Formula	System	Theory	Remark	Result
reaction Ru(dmbd)(CO)* → Ru(dmbd)* + CO* on Ru(0001)	dmbd: 2,3-dimethylbutadiene	harmonic transition-state theory on r2SCAN+rVV10//rev-vdW-DF2	the same calculation in rev-vdW-DF2 missed its lab check on barriers	base-10 logarithm of the forward reaction rate constant in s⁻¹ at 200 °C 8.8; base-10 logarithm of the forward reaction rate constant in s⁻¹ at 300 °C 9.6; base-10 logarithm of the forward reaction rate constant in s⁻¹ at 400 °C 10.2; log10 of the reverse rate coefficient in s⁻¹ per surface site at 300 °C, for unit coverages of the reacting species 9.2
decomposition of adsorbed SiH2OC(CF3)(CHC(CF3)(O)) to adsorbed hfac and SiH2 on Ir(111)	hfac: hexafluoroacetylacetonate	harmonic transition-state theory on r2SCAN+rVV10//rev-vdW-DF2	the same calculation in rev-vdW-DF2 missed its lab check on barriers; a pose with a barely broken bond is lower; further bonds break past the saddle	base-10 logarithm of the forward reaction rate constant in s⁻¹ at 200 °C 5.6; base-10 logarithm of the forward reaction rate constant in s⁻¹ at 300 °C 6.9; base-10 logarithm of the forward reaction rate constant in s⁻¹ at 400 °C 7.9
the reaction WO(OH)* → WO* + OH* on W(110)	-	harmonic transition-state theory on rev-vdW-DF2	this method missed its lab check on barriers	base-10 logarithm of the forward reaction rate constant in s⁻¹ at 200 °C 1.2; base-10 logarithm of the forward reaction rate constant in s⁻¹ at 300 °C 3.2; base-10 logarithm of the forward reaction rate constant in s⁻¹ at 400 °C 4.6; log10 of the reverse rate coefficient in s⁻¹ per surface site at 300 °C, for unit coverages of the reacting species 9.9
the reaction cyclo[CH(SiH)CHCHCHCH]* → (Cp)* + SiH* on Si-terminated hexagonal MoSi2(10-11)	-	harmonic transition-state theory on rev-vdW-DF2	this method missed its lab check on barriers	base-10 logarithm of the forward reaction rate constant in s⁻¹ at 200 °C 5.2; base-10 logarithm of the forward reaction rate constant in s⁻¹ at 300 °C 6.7; base-10 logarithm of the forward reaction rate constant in s⁻¹ at 400 °C 7.8; log10 of the reverse rate coefficient in s⁻¹ per surface site at 300 °C, for unit coverages of the reacting species 7.8
dissociation of SiH3N(C(CH3)(NCH(CH3)2))(CH(CH3)2)* into SiH2N(C(CH3)(NCH(CH3)2))(CH(CH3)2)* and H* on the Si-terminated NiSi2(111) surface	-	harmonic transition-state theory on RPBE//rev-vdW-DF2	the reactant is unbound in this method, so this means little	base-10 logarithm of the forward reaction rate constant in s⁻¹ at 200 °C -4.4; base-10 logarithm of the forward reaction rate constant in s⁻¹ at 300 °C -1.8; base-10 logarithm of the forward reaction rate constant in s⁻¹ at 400 °C 0.0
conversion of adsorbed NH2 and adsorbed oxygen into adsorbed NH and adsorbed OH on Al/Sc-terminated Al3Sc(111)	-	harmonic transition-state theory on rev-vdW-DF2	this method missed its lab check on barriers	log10 of the forward reaction rate per site in s⁻¹ at unit coverages and 200 °C 3.4; log10 of the forward reaction rate per site in s⁻¹ at unit coverages and 300 °C 5.0; log10 of the forward reaction rate per site in s⁻¹ at unit coverages and 400 °C 6.2; log10 of the reverse rate coefficient in s⁻¹ per surface site at 300 °C, for unit coverages of the reacting species 9.2
decomposition of surface-bound CH3CCH to surface-bound CH2CCH and hydrogen adatom on Mo(321)	-	harmonic transition-state theory on r2SCAN+rVV10//rev-vdW-DF2	the same calculation in rev-vdW-DF2 missed its lab check on barriers	base-10 logarithm of the forward reaction rate constant in s⁻¹ at 200 °C 8.7; base-10 logarithm of the forward reaction rate constant in s⁻¹ at 300 °C 9.4; base-10 logarithm of the forward reaction rate constant in s⁻¹ at 400 °C 9.8; log10 of the reverse rate coefficient in s⁻¹ per surface site at 300 °C, for unit coverages of the reacting species 6.1; common logarithm of the reaction probability per molecule striking the surface from the gas at 300 °C 0.0
the reaction CH3N(CH2)CH3* → CH3N(CH)CH3* + H* on Cu(111)	-	harmonic transition-state theory on optB88-vdW//rev-vdW-DF2	the same calculation in rev-vdW-DF2 missed its lab check on barriers	base-10 logarithm of the forward reaction rate constant in s⁻¹ at 200 °C 2.7; base-10 logarithm of the forward reaction rate constant in s⁻¹ at 300 °C 4.6; base-10 logarithm of the forward reaction rate constant in s⁻¹ at 400 °C 5.9; log10 of the reverse rate coefficient in s⁻¹ per surface site at 300 °C, for unit coverages of the reacting species 8.6
reaction Co(iPr-amd)2* + H* → Co(iPr-amd)* + HiPr-amd* on Si-terminated CoSi2(111)	HiPr-amd: N,N'-diisopropylacetamidine, iPr-amd: N,N'-diisopropylacetamidinate	harmonic transition-state theory on RPBE//rev-vdW-DF2	the path may rise further; the barrier may be far too high, as the path may not begin at the reactant's lowest pose; only an estimate, as no saddle converged	log10 of the forward reaction rate per site in s⁻¹ at unit coverages and 200 °C 6.7; log10 of the forward reaction rate per site in s⁻¹ at unit coverages and 300 °C 8.1; log10 of the forward reaction rate per site in s⁻¹ at unit coverages and 400 °C 9.0; log10 of the reverse rate coefficient in s⁻¹ per surface site at 300 °C, for unit coverages of the reacting species -21.0
CHCHCHCH(ads) → CHCHCHC(ads) + H(ads) on Si-terminated C54-phase TiSi2(111)	-	harmonic transition-state theory on RPBE//rev-vdW-DF2	-	base-10 logarithm of the forward reaction rate constant in s⁻¹ at 200 °C 2.3; base-10 logarithm of the forward reaction rate constant in s⁻¹ at 300 °C 4.2; base-10 logarithm of the forward reaction rate constant in s⁻¹ at 400 °C 5.6
the reaction RhCl(CO)2* → RhCl(CO)* + CO* on Rh(111) precovered with 3.0 Cl per nm²	1.01 nm² cell	harmonic transition-state theory on r2SCAN+rVV10//rev-vdW-DF2	the same calculation in rev-vdW-DF2 missed its lab check on clean surfaces' barriers; the slab's lower magnetic state isn't used	base-10 logarithm of the forward reaction rate constant in s⁻¹ at 200 °C 11.7; base-10 logarithm of the forward reaction rate constant in s⁻¹ at 300 °C 12.0; base-10 logarithm of the forward reaction rate constant in s⁻¹ at 400 °C 12.1; log10 of the reverse rate coefficient in s⁻¹ per surface site at 300 °C, for unit coverages of the reacting species 7.5; log10 of the reactive sticking coefficient at 300 °C, neglecting site blocking by the layer 0.0
the reaction CH3C* → CH2C* + H* on Al/Ni-terminated NiAl(110)	-	harmonic transition-state theory on rev-vdW-DF2	this method missed its lab check on barriers	base-10 logarithm of the forward reaction rate constant in s⁻¹ at 200 °C 4.7; base-10 logarithm of the forward reaction rate constant in s⁻¹ at 300 °C 6.0; base-10 logarithm of the forward reaction rate constant in s⁻¹ at 400 °C 7.0; log10 of the reverse rate coefficient in s⁻¹ per surface site at 300 °C, for unit coverages of the reacting species 7.6
formation of cyclo[CCCH2CCCHCHCH]* and H* from cyclo[CCCH2CCHCHCHCH]* on the IrAl(110) facet with Al/Ir termination	-	harmonic transition-state theory on rev-vdW-DF2	this method missed its lab check on barriers	base-10 logarithm of the forward reaction rate constant in s⁻¹ at 200 °C 5.6; base-10 logarithm of the forward reaction rate constant in s⁻¹ at 300 °C 7.0; base-10 logarithm of the forward reaction rate constant in s⁻¹ at 400 °C 8.0; log10 of the reverse rate coefficient in s⁻¹ per surface site at 300 °C, for unit coverages of the reacting species 0.6
elementary step MoCl5* + SiH3* → MoCl4* + SiH3Cl* on Si-terminated Mo3Si(110)	-	harmonic transition-state theory on RPBE//rev-vdW-DF2	close to its periodic image, so may depend on the cell's size	log10 of the forward reaction rate per site in s⁻¹ at unit coverages and 200 °C -0.7; log10 of the forward reaction rate per site in s⁻¹ at unit coverages and 300 °C 1.6; log10 of the forward reaction rate per site in s⁻¹ at unit coverages and 400 °C 3.2; log10 of the reverse rate coefficient in s⁻¹ per surface site at 300 °C, for unit coverages of the reacting species -2.9
elementary step HCl* → Cl* + H* on the Si-terminated (011) facet of IrSi (indexed in the cell with b < a < c)	-	harmonic transition-state theory on RPBE//rev-vdW-DF2	-	base-10 logarithm of the forward reaction rate constant in s⁻¹ at 200 °C 10.5; base-10 logarithm of the forward reaction rate constant in s⁻¹ at 300 °C 10.8; base-10 logarithm of the forward reaction rate constant in s⁻¹ at 400 °C 11.0; log10 of the reverse rate coefficient in s⁻¹ per surface site at 300 °C, for unit coverages of the reacting species 0.3; common logarithm of the reaction probability per molecule striking the surface from the gas at 300 °C -3.6
CH2CC* → CHCC* + H* on the Si-terminated NbSi2(10-12) surface	-	harmonic transition-state theory on RPBE//rev-vdW-DF2	-	base-10 logarithm of the forward reaction rate constant in s⁻¹ at 200 °C 5.1; base-10 logarithm of the forward reaction rate constant in s⁻¹ at 300 °C 6.5; base-10 logarithm of the forward reaction rate constant in s⁻¹ at 400 °C 7.5